First-principles data

crystal; system; theory; remark; mean number of cations bound to NH2; mean bond length of NH2 [Å]; mean Bader charge of NH2 [e]; mean F–cation coordination number; mean fluorine bond length ⟨d⟩ [Å]; mean Bader charge qB of fluorine [e]
freestanding ZrO2 membrane with (001) faces and 6 cation layers, derived from the polar oIII polymorph (Pca2_1); polar axis c, 1×2 cell, with 2 × (OH⁻ added on the positive face and H⁺ added on the negative face), doped with 1 N for O and 1 F for O per 53 Å² cell, dopants in the outermost cation layer at the polarization's negative face; r2SCAN+rVV10; not checked against measurements; 2; 2.31; -0.60; 1; 2.060; -0.80